First-principles data

Task: estimate the r2SCAN result for K<sub>4</sub>Mo<sub>2</sub>O<sub>6</sub>S<sub>2</sub>·3H<sub>2</sub>O (001) (space group C2/c) (OH termination above K, from the bulk band edges).
Answer: VBM depth below vacuum 6.21 eV

Q: What does HSE06 give for CaGe<sub>4</sub>O<sub>9</sub> (20-1) (space group C2) (O termination above Ge, from the bulk band edges)?
A: The VBM depth below vacuum is 9.14 eV.

Q: What does r2SCAN+rVV10 give for NaInI<sub>4</sub> (10-3) (space group P2<sub>1</sub>/c) (Na<sub>0.5</sub>I (out of NaInI<sub>4</sub>) termination above Na<sub>0.5</sub>InI<sub>3</sub> (out of NaInI<sub>4</sub>) and NaInI<sub>4</sub>, from the bulk band edges)?
A: The VBM depth below vacuum is 6.11 eV.

Q: What does HSE06 give for the (001) surface of Ba2W3O10 (space group C2/m) (ending in half a plane of O over WO2, from the bulk band edges)?
A: The VBM depth below vacuum is 4.65 eV.

Task: estimate the r2SCAN+U result for BiCr<sub>3</sub>(BO<sub>3</sub>)<sub>4</sub> (11-23) (space group R32) (O (out of BO) termination above a half-occupied layer of O and Cr, from the bulk band edges).
Answer: VBM depth below vacuum 5.81 eV

Q: What does HSE06 give for the (102) surface of SrNiC2 (space group Amm2) (ending in Ni over Sr, from the bulk band edges)?
A: The VBM depth below vacuum is 3.50 eV.

Task: estimate the HSE06 result for Sr<sub>4</sub>SeS<sub>3</sub> (101) (space group C2/m) (Sr<sub>4</sub>SeS<sub>3</sub> termination above Sr<sub>4</sub>SeS<sub>3</sub>, from the bulk band edges).
Answer: VBM depth below vacuum 5.09 eV

Task: estimate the r2SCAN result for orthorhombic Ca<sub>2</sub>Si (100) (Ca termination above Ca and 2 Si, from the bulk band edges).
Answer: VBM depth below vacuum 2.37 eV

Q: What does HSE06 give for a (100)-oriented surface of monoclinic ZnB2O4 (zinc metaborate) (space group C2/c, No. 15) (B-terminated, with 2 O beneath, from the bulk band edges)?
A: The VBM depth below vacuum is 7.92 eV.

Q: What does r2SCAN+rVV10 give for the (010) surface of BaAg2SnSe4 (space group I222) (ending in 2 Se over BaAg2Sn, from the bulk band edges)?
A: The VBM depth below vacuum is 4.77 eV.

Task: estimate the r2SCAN result for BaGeSi<sub>3</sub>O<sub>9</sub> (11-20) (space group P-6c2) (a half-occupied layer of Si<sub>2</sub>O<sub>6</sub> termination above Si, from the bulk band edges).
Answer: VBM depth below vacuum 8.49 eV

Q: What does r2SCAN+rVV10 give for the (010) surface of ScAlTe3 (space group Ama2) (ending in Te over Te and Al, from the bulk band edges)?
A: The VBM depth below vacuum is 5.38 eV.

Q: What does HSE06 give for LaScTeO<sub>6</sub> (10-10) (space group P-31c) (Sc (out of ScTe) termination above 2 O, 2 O, Te (out of ScTe) and 2 O, from the bulk band edges)?
A: The VBM depth below vacuum is 6.89 eV.

Q: What does r2SCAN give for the (11-1) surface of fergusonite YNbO4 (space group C2/c) (ending in O over Y, from the bulk band edges)?
A: The VBM depth below vacuum is 5.93 eV.

Task: estimate the HSE06 result for a (001) slab of Gd(SO<sub>4</sub>)(OH) (space group P2<sub>1</sub>/c) (O termination above H, 2 O and S, from the bulk band edges).
Answer: VBM depth below vacuum 9.20 eV

Q: What does r2SCAN give for the (010) surface of SrB4O7 (space group Pmn21) (ending in 2 O over 2 B and SrO, from the bulk band edges)?
A: The VBM depth below vacuum is 6.99 eV.

Q: What does r2SCAN+rVV10 give for Ba<sub>2</sub>ZnBi<sub>2</sub> (130) (space group Ibam) (Ba termination above Bi and BaBi, from the bulk band edges)?
A: The VBM depth below vacuum is 2.74 eV.

Q: What does r2SCAN+rVV10 give for the (112) surface of BaSnS3 (space group Pnma) (ending in half a plane of S over half a plane of S and 2 S, from the bulk band edges)?
A: The VBM depth below vacuum is 5.79 eV.

Q: What does HSE06 give for Ni(N<sub>2</sub>H<sub>5</sub>)<sub>2</sub>(SO<sub>4</sub>)<sub>2</sub> (010) (space group P-1) (H termination above O, from the bulk band edges)?
A: The VBM depth below vacuum is 7.33 eV.

Q: What does r2SCAN give for Cu<sub>2</sub>NiMn<sub>3</sub>O<sub>8</sub> (01-12) (space group R-3m) (a half-occupied layer of Cu termination above Mn<sub>2</sub>O<sub>4</sub>, from the bulk band edges)?
A: The VBM depth below vacuum is 5.04 eV.

Task: estimate the r2SCAN result for the (0001) surface of KPt2S3 (space group R-3m) (ending in K over 3 S, from the bulk band edges).
Answer: VBM depth below vacuum 3.33 eV

Task: estimate the r2SCAN+rVV10 result for the (20-1) surface of Y2SnTe4 (space group C2/m) (ending in Te over Y, from the bulk band edges).
Answer: VBM depth below vacuum 4.80 eV

Q: What does r2SCAN+rVV10 give for AgBSe<sub>2</sub> (-111) (space group P-1) (Ag termination above Se, from the bulk band edges)?
A: The VBM depth below vacuum is 5.38 eV.

Q: What does HSE06 give for C<sub>12</sub>H<sub>8</sub>N<sub>4</sub>S<sub>4</sub>Zn (100) (space group C2/c) (S termination above CH, from the bulk band edges)?
A: The VBM depth below vacuum is 7.07 eV.

Task: estimate the HSE06 result for tetragonal YOF (101) (OF termination above Y, from the bulk band edges).
Answer: VBM depth below vacuum 7.14 eV

Q: What does r2SCAN give for the (100) surface of YCu7O12 (space group Im-3) (ending in half a plane of Cu over 2 O, from the bulk band edges)?
A: The VBM depth below vacuum is 6.72 eV.

Task: estimate the HSE06 result for SrS<sub>3</sub> (001) (space group P-42<sub>1</sub>m) (2 S termination above S, from the bulk band edges).
Answer: VBM depth below vacuum 6.65 eV

Task: estimate the r2SCAN result for the (101) surface of chalcopyrite CuAlSe2 (space group I-42d) (ending in Cu over Se and Cu, from the bulk band edges).
Answer: VBM depth below vacuum 5.16 eV

Q: What does HSE06 give for the (100) surface of BaTeF6 (space group Fdd2) (ending in F over F and Ba, from the bulk band edges)?
A: The VBM depth below vacuum is 8.65 eV.

Task: estimate the HSE06 result for the (001) surface of Cs2RbCo(CN)6 (space group P21/c) (ending in half a plane of Cs2N2 over C, from the bulk band edges).
Answer: VBM depth below vacuum 7.65 eV

Q: What does r2SCAN+rVV10 give for Pb<sub>3</sub>SnTe<sub>4</sub> (001) (space group P4/mmm) (PbTe termination above PbTe and PbTe, from the bulk band edges)?
A: The VBM depth below vacuum is 4.17 eV.

Task: estimate the HSE06 result for SnSiF<sub>6</sub> (100) (space group Fm-3m) (F termination above SnSiF<sub>4</sub>, from the bulk band edges).
Answer: VBM depth below vacuum 8.90 eV